Calculated properties

r²SCAN+U+V gives tetragonal NaMn2AsS (space group #99) (element: Mn) a mean U by linear response in r2SCAN of 4.99 eV and a mean V to the ligands by linear response in r2SCAN of 0.13 eV.
r²SCAN+U+V gives MoF3 (space group R-3c) (element: Mo) a mean U by linear response in r2SCAN of 3.94 eV and a mean V to the ligands by linear response in r2SCAN of 1.20 eV.
r²SCAN+U+V predicts that tetragonal Fe4B6O13 (space group #121) (element: Fe) has a mean U by linear response in r2SCAN of 6.36 eV and a mean V to the ligands by linear response in r2SCAN of 0.97 eV.
r²SCAN+U+V gives tetragonal Co2TeO6 (space group #136) (element: Co) a mean U by linear response in r2SCAN of 7.85 eV and a mean V to the ligands by linear response in r2SCAN of 1.26 eV.
r²SCAN+U+V gives monoclinic FeH2F5 (space group #15) (element: Fe) a mean U by linear response in r2SCAN of 4.59 eV and a mean V to the ligands by linear response in r2SCAN of 0.96 eV.
r²SCAN+U+V gives trigonal CdMnS2 (space group #156) (element: Mn) a mean U by linear response in r2SCAN of 5.40 eV and a mean V to the ligands by linear response in r2SCAN of 0.29 eV.
r²SCAN+U+V gives orthorhombic CrThS3 (space group #62) (element: Cr) a mean U by linear response in r2SCAN of 6.44 eV and a mean V to the ligands by linear response in r2SCAN of 0.46 eV.
r²SCAN+U+V predicts that trigonal MnNbI4 (space group #164) (element: Nb) has a mean U by linear response in r2SCAN of 3.38 eV and a mean V to the ligands by linear response in r2SCAN of 0.15 eV.
r²SCAN+U+V gives RbCuF3 (space group I4/mcm) (element: Cu) a mean U by linear response in r2SCAN of 6.57 eV and a mean V to the ligands by linear response in r2SCAN of 1.11 eV.
r²SCAN+U+V gives trigonal Li2Fe(SO4)2 (space group #147) (element: Fe) a mean U by linear response in r2SCAN of 7.12 eV and a mean V to the ligands by linear response in r2SCAN of 1.22 eV.
r²SCAN+U+V predicts that tetragonal FeTaO4 (space group #109) (element: Fe) has a mean U by linear response in r2SCAN of 5.65 eV and a mean V to the ligands by linear response in r2SCAN of 1.19 eV.
r²SCAN+U+V predicts that tetragonal CdFeS2 (space group #115) (element: Fe) has a mean U by linear response in r2SCAN of 5.94 eV and a mean V to the ligands by linear response in r2SCAN of 0.35 eV.
r²SCAN+U+V gives elpasolite-type K2LiFeF6 (element: Fe) a mean U by linear response in r2SCAN of 3.72 eV and a mean V to the ligands by linear response in r2SCAN of 1.61 eV.
r²SCAN+U+V gives monoclinic CrF2 (space group #14) (element: Cr) a mean U by linear response in r2SCAN of 5.83 eV and a mean V to the ligands by linear response in r2SCAN of 1.39 eV.
r²SCAN+U+V gives monoclinic MnF3 (space group #15) (element: Mn) a mean U by linear response in r2SCAN of 6.18 eV and a mean V to the ligands by linear response in r2SCAN of 1.43 eV.